First-principles data

At the r²SCAN level, Ge5Si2C in Cmm2 shows a distance from carbon to the furthest atom in its first coordination sphere of 2.131 Å.